Calculated properties

Q: What does HSE06+rVV10 on r2SCAN+rVV10 geometries give for one Ta atom on substrate-free monolayer 1H-MoSe$_2$ with an isolated O_Se point defect in the top Se sublayer (where the adatom comes to rest from above, 2D periodic sheet model with 81 atoms)?
A: The highest filled level relative to the vacuum (on the atom's side) is -4.74 eV and the lowest empty level relative to the vacuum (on the atom's side) is -4.02 eV.

Task: estimate the HSE06-D3(BJ)//r2SCAN+rVV10 result for the reaction Hf(CH3)2* + F* + Al(CH3)3(g) → Hf(CH3)3* + AlF(CH3)2(g) at a top Hf atom (originally bonded to 6 F) on amorphous HfF$_4$ (in-plane supercell area: 1.39 nm2) (remark: not checked against measurements; one site of one small amorphous model).
Answer: reaction energy of the ligand's uptake 0.75 eV

Task: estimate the r2SCAN+rVV10 result for MeSH adsorbed on bare α-MoO3(010) (coverage 0.77 per nm², intact) (remark: the gap nearly closes, so it's sensitive to the cell and method).
Answer: net Bader charge on the adsorbate 0.10 e and vacuum level shift on adsorption -0.40 eV

Task: estimate the rev-vdW-DF2//r2SCAN+rVV10 result for the reaction AsH3(g) → AsH2* + H* (dissociative adsorption) at the two atoms of one dimer (bare Ge and bare Ge) on clean silicon(001)-2×1 with its top two layers of germanium (2.36 nm² simulation cell) (remark: not checked against measurements).
Answer: adsorption energy before reaction (negative if bound) -0.64 eV and reaction energy (from the separated reactants to the product) -1.38 eV

Q: What does rev-vdW-DF2 give for scission of surface-bound CCN into surface-bound CN and a carbon adatom on Rh(211)?
A: The C-C distance in the transition state (breaking bond) is 1.98 Å, the magnitude of the transition state's imaginary frequency (rigid slab) is 276 cm-1, the net Bader charge on the adsorbate in the transition state is -0.98 e and the zero-point correction to the forward barrier is -0.05 eV.

Q: What does LAK on r2SCAN geometries give for an O atom (of a hydroxyl; neighbours Zn at 1.91 Å (which has 5 O), In at 2.10 Å (5 O); H at 0.981 Å; 0.98 Å from the defect) at interstitial H (charge -1; as a hydroxyl; nearest metals Zn at 2.4 Å, In at 2.7 Å, Ga at 2.7 Å, Zn at 2.7 Å and In at 2.8 Å) in amorphous phase of In-Ga-Zn-O with 1:3:2 cation stoichiometry (remark: such values missed their lab check; a learned potential made the glass; metals trap two of the electrons, and in HSE06 such forms are almost never as stable as charge +1; includes a lasting rearrangement of the glass; the sign means little, as η is near 1)?
A: The quadrupole coupling C_Q of ¹⁷O is -5.69 MHz and the field-gradient asymmetry η is 0.97.

Q: What does r2SCAN+rVV10 give for RuCp2 adsorbed on Si(111), with one Cl on each top Si atom (0.87 intact molecules per nm²) (remark: the gap nearly closes, so it's sensitive to the cell and method)?
A: The deformation energy of the surface is 0.00 eV, the deformation energy of the adsorbate is 0.00 eV, the interaction energy of the deformed adsorbate and surface is -0.45 eV and the nonlocal dispersion term of the adsorption energy is -0.34 eV.

Task: estimate the transition-state theory with Eckart tunneling on PBE0-D3(BJ)//ωB97X-D3(BJ) result for the gas-phase reaction TiCl$_4$ + CH$_3$OH → Ti(CH$_3$O)Cl$_3$ + HCl (remark: the same calculation in ωB97M-V missed its lab check on rates).
Answer: log10 of the rate constant in cm³ molecule⁻¹ s⁻¹ (100 °C, high-pressure limit) -15.6, log10 of the rate constant in cm³ molecule⁻¹ s⁻¹ (200 °C, high-pressure limit) -15.2, log10 of the rate constant in cm³ molecule⁻¹ s⁻¹ (300 °C, high-pressure limit) -14.9 and log10 of the rate constant in cm³ molecule⁻¹ s⁻¹ (400 °C, high-pressure limit) -14.6

Q: What does LDA give for Zn/Hf co-substituted wurtzite AlN with cation-site fractions of 12.5% Zn and 12.5% Hf (zero stress, single Al$_{36}$Zn$_6$Hf$_6$N$_{48}$ SQS, lowest-energy unconstrained switching path found, 48 f.u. reversed) (remark: not checked against measurements)?
A: The switching barrier is 70.3 meV per formula unit.

Q: What does rev-vdW-DF2 give for the CoAl(110) slab with one Sn atom substituted at the Al site 4.1 Å below its Al/Co-terminated surface (remark: this method missed its lab check on pure metals)?
A: The substitution energy (Sn taken from solid α-Sn, Al returned to solid Al) is 1.89 eV.

Task: estimate the ωB97M-V//ωB97X-D3(BJ) result for gaseous Co(acac) (name: (acetylacetonato)cobalt) (remark: not checked against measurements; not a one-electron transition, so may not be a spectrum's first strong band).
Answer: anion vertical detachment energy 0.57 eV

Q: What does r2SCAN give for an O atom (bonded to 2 In, 1 Ga and 1 Zn at 1.85 to 2.42 Å) in amorphous InGaZnO$_4$ (defect-free quenched configuration #6) (remark: such values missed their lab check; a learned potential made the glass)?
A: The quadrupole coupling C_Q of ¹⁷O is -2.81 MHz and the field-gradient asymmetry η is 0.63.